First-principles data

Calculations on Mn$_{3}$Fe$_{3}$Cd$_{2}$ (space group P-6m2) with DFT (PBEsol) yield a volume of 12.9 Å³ per atom.